trigonal SiSn (P3m1, No. 156), (0001) in-plane biaxial strain of -1.5%, no out-of-plane cell relaxation | HSE06 | calculated band gap 0.83 eV
trigonal In<sub>2</sub>CO (P3m1, No. 156) | SCAN | density of states at the Fermi level 0.182 states/eV per atom | mean Fermi velocity 4.404 10⁵ m/s
hexagonal RuAsBr (P-6m2, No. 187) | PBE (remark: doubtful: it includes the strain energy of another functional's geometry) | energy of formation 0.22 eV/atom
As2IrCoO6 (P4mm) | r2SCAN | net moment 0.35 μB/atom
Na13AgNi2O9 (P3) | PBE+U | lattice constant a 6.658 Å | lattice constant c 9.440 Å
tetragonal PbTi<sub>2</sub>ZrO<sub>6</sub> (P4/mmm, No. 123) | PBEsol | volume 11.5 Å³/atom
triclinic CrPt<sub>2</sub>CoO<sub>4</sub> (P-1, No. 2) | LDA | calculated band gap 0.00 eV
monoclinic PtPdNi<sub>2</sub>Si<sub>4</sub> (Pm, No. 6) | LDA | volume 13.1 Å³/atom